First-principles data

We ran r²SCAN on HSE06 geometries on Mg on Al's site next to interstitial H in α-Al2O3 (R-3c) (charge +2, spin 1, about C1 symmetry) and found that its summed spin population Σρ(Al) is -0.04 electrons, its summed spin population Σρ(H) is 0.00 electrons, its summed spin population Σρ(Mg) is 0.00 electrons and its summed spin population Σρ(O) is 2.04 electrons.
When the transition state for the gas-phase silylation reaction HfI4 + SiH4 → Hf(SiH3)I3 + HI (singlet pathway) is calculated with ωB97X-D3(BJ), the Hf-I distance (breaking bond) is 3.02 angstrom, the order of the breaking hafnium-iodine bond from Mayer analysis is 0.46, the H-Si distance (breaking bond) is 2.22 angstrom, the order of the breaking hydrogen-silicon bond from Mayer analysis is 0.10, the forming Hf–Si bond length is 2.74 angstrom and the forming-bond Hf-Si Mayer BO is 0.90.
When a gain peak (mostly the antisymmetric C-H stretch of CH3 bonded to C) in the infrared difference spectrum (after less before, reacting groups only, field normal to the surface, 20 cm-1 line width) of the step Si-H* + Si(nPr)Cl3 → Si-Si(nPr)Cl2* + HCl on Si(100)-(2×1), with one H on each dimer atom (1.2 nm² cell) is calculated with r²SCAN+rVV10 (remark: the product may have lower forms), the band position (harmonic approximation) is 3086 cm^-1.
We ran HSE06 on r²SCAN+rVV10 geometries on a free-standing (10-10) film of 3 cation layers cut from wurtzite (P63mc) AlN (bare) (remark: this method missed its lab check; it may have no barrier to the lower form; only metastable; the k-mesh can miss a band edge) and found that its ionization energy (IE) from the bulk VBM to the mean vacuum level of the two faces is 6.75 eV.
We ran r²SCAN on an O atom (bonded to 2 In and 2 Ga; 3.15 Å from the defect) at an O vacancy holding two H (charge 0; as two H on metals; the missing O was bonded to 2 In, 1 Ga and 1 Zn; nearest metals Ga at 2.1 Å, In at 2.2 Å, Zn at 2.3 Å, In at 2.5 Å and Zn at 3.2 Å) in a-InGaZnO4 (remark: not checked against measurements; a learned potential made the glass; with the core hole its sign may differ) and found that its O 1s binding energy shift in the initial-state approximation, relative to the O mean in the pristine film is 0.39 eV and its initial-state O 1s core-level binding energy shift relative to the same atom in the defect-free structure is 0.16 eV.
When the third transition state in the aqueous cleavage of the Si-N bond of Si(NH2)2F-N(SiH3)2 (a cluster model of silicon nitride) by water (3 further explicit waters, in pure water, associative path; at this point: H transfer) is calculated with B3LYP-D4/C-PCM, the Si–N_LG distance (LG: leaving group) is 1.754 angstrom and the magnitude of the imaginary vibrational frequency is 1008 cm^-1.
We ran r²SCAN+rVV10 on wz-AlN:Ca,Hf with 12.5% Ca and 12.5% Hf as percentages of all cation sites (zero external stress, random alloy modelled by one Al36Ca6Hf6N48 SQS) and found that its theoretical density is 4.385 g/cm³, its effective polar phonon frequency normal to the c axis is 588 cm^-1 and its effective polar-mode frequency along the c-axis is 509 cm^-1.
When the gas-phase electron-impact dissociative ionization IrOBr4 + e⁻ → O⁺ + IrBr4 + 2e⁻ is calculated with ωB97M-V//ωB97X-D3(BJ) (remark: not checked against measurements; a ground state's spin is unsure), the E_th (thermochemical, 0 K) is 16.67 eV.